First-principles data

Q: What does ωB97X-D3(BJ) give for the gas-phase insertion Ru(CH3)Cp(CO)2 + SiCl2 → Ru(SiCl2CH3)Cp(CO)2?
A: The Hirshfeld charge on Ru in the product is 0.25 e and the Hirshfeld charge on Si in the product is 0.20 e.

Task: estimate the RPBE on rescaled PBEsol geometries result for a free-standing 1 nm diameter [100] nanowire of nickel (space group Fm-3m) (26 atoms/cell) (remark: a lower magnetic state may have been missed).
Answer: max. site magnetic moment 0.82 μ_B, lowest signed atom-resolved magnetic moment (positive along the largest moment) 0.67 μ_B and summed site magnetic moments Σm_i per 26-atom cell 19.08 μ_B

Q: What does DFT-HSE06 give for a pair made of silicon replacing aluminum and germanium replacing aluminum (Si<sub>Al</sub>–Ge<sub>Al</sub>) in sapphire (aluminum oxide) (charge +1, spin 1/2, about C1 symmetry, nucleus: O with 3 Al at 1.85 to 1.95 Å and 1 Ge at 2.14 Å, 2.14 Å from the atom with the most spin) (remark: this charge is never the stable one)?
A: The p-orbital spin population in the atom's PAW sphere is 0.054 electrons.

Task: estimate the r²SCAN+rVV10 result for an Al atom (bonded to 3 C, and to F of the surface) of intact adsorbed AlMe3 on Si(100)-(2×1), with one F on each dimer atom (coverage 0.85 per nm²) (remark: at best metastable, as a reacted form is lower).
Answer: shortest Al-C bond distance 1.95 Å, largest bonded Al–C distance 1.97 Å, bond length between adsorbate Al and surface F 2.07 Å and height above the topmost non-hydrogen atom of the adsorbate-free surface 1.3 Å

Task: estimate the r²SCAN ΔSCF on r²SCAN+rVV10 geometries result for a Cl atom (bonded to Hf, and to Hf of the surface; one of 2 alike) of intact adsorbed HfCl4 on pristine (001) facet of m-HfO<sub>2</sub> (adsorbate coverage of 0.95 per nm²) (remark: its lab check passed, but had no case like this; the surface is metastable, as it has a lower form; partly dissociated, with a bond stretched by over 18%; a bond of the surface opens).
Answer: Cl 2p3/2 core-level binding energy (CLBE, from the surface's pre-adsorption vacuum level, aligned to one measured peak) 204.19 eV

Task: estimate the DFT-r2SCAN result for a pair made of gallium replacing magnesium and boron replacing magnesium (Ga<sub>Mg</sub>–B<sub>Mg</sub>) in magnesium oxide (space group Fm-3m) (charge +2, Cs symmetry, local vibrational mode: the 3rd highest of 4, mostly of atoms other than the defect's B) (remark: its lab check passed, but had no case like this).
Answer: mode frequency (harmonic) 859 cm-1 and harmonic wavenumber ν̃ after ¹¹B → ¹⁰B isotope substitution of the defect boron atom 862 cm-1

Q: What does harmonic transition-state theory on RPBE//rev-vdW-DF2 give for NH<sub>3</sub>* → NH<sub>2</sub>* + H* on Ir(111) with 2.5 Me-amd per nm² (1.61 nm² cell, Me-amd: N,N'-dimethylacetamidinate) (remark: any barrier to entering the layer is left out)?
A: The log10(reaction probability per collision from the gas) at 300 °C, site blocking by the layer ignored is -10.2.

Q: What does optB88-vdW//rev-vdW-DF2 give for the reaction Ru(acac)2(CO)2* → Ru(acac)2(CO)* + CO* on Ru(0001) precovered with 5.7 CO per nm² (1.59 nm² cell, acac: acetylacetonate) (remark: the same calculation in rev-vdW-DF2 missed its lab check on clean surfaces' barriers)?
A: The reaction barrier measured from the adsorbed reactant is 0.29 eV.

Q: What does DFT-r2SCAN give for an O atom (bonded to 4 In; 3.52 Å from the defect) at interstitial H (charge -1; as a hydroxyl; nearest metals Zn at 2.2 Å, In at 2.5 Å, Zn at 2.5 Å, Zn at 2.6 Å and Zn at 2.7 Å) in In-Zn-O in the amorphous phase (In:Zn at. ratio 1:2) (remark: not checked against measurements; a learned potential made the glass; it may ionize in a larger cell; metals trap two of the electrons, and in HSE06 such forms are almost never as stable as charge +1; includes a lasting rearrangement of the glass; without the cell's charged background, about 0.2 eV higher per unit of positive charge; with the core hole its sign may differ)?
A: The O 1s binding energy shift in the initial-state approximation, relative to the O mean in the pristine film is -0.43 eV and the initial-state O 1s core-level binding energy shift relative to the same atom in the defect-free structure is -0.34 eV.

Task: estimate the HSE06 on r²SCAN geometries result for an O atom (bonded to 1 Ga and 2 Zn; 3.36 Å from the defect) at an O vacancy holding two H (charge 0; as two H on metals; the missing O was bonded to 2 Ga and 1 Zn; nearest metals Ga at 1.7 Å, Ga at 2.9 Å, Ga at 3.1 Å, Zn at 3.6 Å and Ga at 3.7 Å) in Ga-Zn-O in the amorphous phase (Ga:Zn at. ratio 1:1) (remark: such values missed their lab check; a learned potential made the glass; includes a lasting rearrangement of the glass).
Answer: C_Q (e²qQ/h) of ¹⁷O 5.29 MHz

Task: estimate the DFT-r2SCAN result for cleavage through a sheet of Ir on Co sites in the (111) plane of cobalt disilicide (space group Fm-3m) (fluorite lattice, Ir sheet at 2.05 per nm² = 1 per 4 2D primitive cells, neutral cell, interplanar spacing at the cut 1.53 Å, Si termination on both cleaved faces).
Answer: rigid decohesion energy at an opening of 2.2 Å 3.155 J m⁻² and unrelaxed cleavage energy at full separation 3.326 J m⁻²

Task: estimate the DD-PBE0 on r²SCAN geometries result for a-SiOₓ with x = 1.75 and one extra Mg atom (E<sub>F</sub> at midgap) (remark: not checked against measurements; the glass is a bond-switching model; no lower charge was tried).
Answer: equilibrium charge state 2 e

Q: What does DFT-r2SCAN give for an O vacancy holding one H (charge +1) in In-Ga-O in the amorphous phase (In:Ga at. ratio 2:1) (remark: not checked against measurements; a learned potential made the glass; without the cell's charged background, about 0.2 eV higher per unit of positive charge; with the core hole its sign may differ; some sites aren't minima in HSE06; some sites include a lasting rearrangement of the glass)?
A: The defect-induced change in the average initial-state 1s binding energy of the same oxygen atoms within 4 Å of the defect (mean across 24 sites) is 0.09 eV, the initial-state O 1s BE shift (avg. over O within 4 Å of the defect vs. same atoms without it, min. of 24 sites) is -0.12 eV and the initial-state O 1s ⟨E<sub>B</sub>(with defect) − E<sub>B</sub>(without defect)⟩ over the same O atoms within 4 Å of the defect (maximum of 24 sites) is 0.22 eV.

Task: estimate the RPBE//rev-vdW-DF2 result for Ni(CH<sub>2</sub>CHCH<sub>2</sub>)<sub>2</sub>* → Ni(CH<sub>2</sub>CHCH<sub>2</sub>)(CH<sub>2</sub>CCH<sub>2</sub>)* + H* on the Si-terminated NiSi<sub>2</sub>(111) surface with 5.2 CH<sub>3</sub>/nm² preadsorbed (slab cell with a surface area of 1.15 nm²) (remark: the surface itself rearranges; it binds differently on the clean surface).
Answer: transition-state energy relative to that on the clean surface, both referenced to the gas phase 2.38 eV

Task: estimate the r²SCAN+rVV10 on rev-vdW-DF2 geometries result for an ordered monolayer of the carboxylic acid C7H6O2 (R-COOH → RCOO* + H*, R = phenyl, H* on a surface anion) on clean wz-ZnO(10-10) surface (remark: this kind of calculation missed its lab check).
Answer: grafting density giving the lowest per-molecule energy (of 2.39, 2.98 and 3.98) 2.98 molecules/nm²

Q: What does rev-vdW-DF2 give for an ordered monolayer of the alkene C14H28 (C-H* + R-CH=CH2 → C-CH2CH2R*, R = dodecyl) on diamond(111), with one H on each top C atom (remark: not checked against measurements; a small difference, which magnifies errors)?
A: The incremental reaction energy per added molecule (3.65 → 4.56 nm⁻², negative if exothermic) is -1.8 eV and the incremental reaction energy per added molecule (4.56 → 5.21 nm⁻², negative if exothermic) is -1.1 eV.

Task: estimate the ωB97M-V with measured sublimation enthalpies and rev-vdW-DF2's formation energy of the solid result for the reaction 10 Ti(CH3)Cl3(g) + 2 SiHCl3(g) + 4 H2(g) → TiSi2(s) + 9 TiCl4(g) + 10 CH4(g) (remark: this method missed its lab check).
Answer: ΔH<sub>r</sub> at 298 K -9.07 eV

Q: What does RPBE-D3//r²SCAN+rVV10 give for GaEt3 adsorbed on bare In0.5Ga0.5As(110) (molecular adsorbate, areal density 0.69 nm⁻²) (remark: the same calculation in r2SCAN+rVV10 missed its lab check; the alloy is an ordered stand-in)?
A: The adsorption energy (negative if bound) is -1.04 eV.

Q: What does DFT-HSE06 give for an O atom (bonded to 2 Si at 1.63 to 1.64 Å with an angle of 127°; 2.4 Å from the defect's centre; 2.3 Å into the amorphous SiO2 from the interface at the C face (000-1) of 4H-SiC) at an O vacancy (charge 0; 1.5 Å into the amorphous SiO2 from the interface at the C face (000-1) of 4H-SiC) in a stack of nitrided SiO<sub>2</sub> layer on the basal faces of 4H-SiC (remark: one small model of the interface)?
A: The ground-state O partial charge from intrinsic atomic orbitals is -0.91 e.

Task: estimate the HSE06 ΔSCF on r²SCAN+rVV10 geometries result for an O atom (in HO2; bonded to O, and to Ga of the surface; accepting an H bond from O) of the adsorbed product of the step OH* + H2O2 → OOH* + H2O on OH-covered β-Ga<sub>2</sub>O<sub>3</sub>(010) (terminal hydroxyl density 5.8 nm⁻², bridging hydroxyl density 5.8 nm⁻²) (adsorbate coverage of 0.73 per nm²) (remark: not checked against measurements; the product may have lower forms; less sure, as electrons probably drifted into a level that the hole pulls down).
Answer: ΔBE(O 1s) vs. O bonded to H and O in H<sub>2</sub>O<sub>2</sub>(g) -3.45 eV

Q: What does rev-vdW-DF2 give for the Ni(CH<sub>2</sub>CHCH<sub>2</sub>)(CH<sub>2</sub>CHCH)–NiSi(010) adsorption system (nickel/silicon surface termination, Miller indices in the b < a < c setting)?
A: The shortest interfacial Ni–Si bond, adsorbate Ni to surface Si is 2.37 Å, the shortest bond between an Ni atom of the adsorbate and an Ni atom of the surface is 2.48 Å, the shortest interfacial C–Si bond, adsorbate C to surface Si is 1.88 Å, the d<sub>max</sub>(Ni-C) within the adsorbate is 2.16 Å and the maximum C-C bond length within the adsorbate is 1.51 Å.

Task: estimate the r²SCAN-D4/SMD//B3LYP-D4 result for the aqueous oxidation of the Si-Si bond of Si(OH)-Si at a corner of a ten-atom cage cut from silicon and capped with H, as on a (111) face (a cluster model of silicon) by H2O2 with F⁻ (+3 explicit H2O, [preassociated etchant] = 1 M, stepwise oxidation) (remark: this method missed its lab check; the change with temperature is unreliable).
Answer: common logarithm of the transition-state theory (TST) rate per bond per second with 1 molar pre-associated etchant at 80 °C 3.7

Task: estimate the DD-PBE0 on HSE06 geometries result for Hf on Si's site next to interstitial O in α-quartz SiO2 (space group P3221) (charge +2, spin 1, about C1 symmetry, nucleus: O with 1 O at 1.22 Å, part of the defect and with the most spin).
Answer: isotropic ¹⁷O hyperfine constant A<sub>iso</sub> -57.1 MHz, ¹⁷O anisotropic HFCC A<sub>aniso</sub> (A∥ = A<sub>iso</sub> + 2A_aniso) 58.8 MHz, ¹⁷O C<sub>Q</sub> -7.50 MHz and integrated spin magnetization in the atom's Voronoi volume 1.217 electrons

Task: estimate the DFT-PBEsol result for the band of the bend of SiH bonded to two Ge and Si (mixed with the twist of SiH2 bonded to C and Si; 3 modes per cell) at the reacting site after the step SiH3CH3(g) → SiH2CH3* + H* (at the two atoms of one dimer (bare Si and bare Si)) on clean 2×1-reconstructed Si<sub>0.5</sub>Ge<sub>0.5</sub>(001) surface (2.5 nm² per periodic cell) (remark: not checked against measurements; the product may have lower forms).
Answer: surface-normal component of the infrared intensity per cell 0.2 km/mol